lanthanum tin nitride (La₇Sn₃N₂) [Cmmm] by GGA-PBEsol → formation energy -1.0 eV/atom
intermetallic Ba₅Mg₄Ag₄ [I4/m] by r2SCAN meta-GGA → formation energy -0.2 eV/atom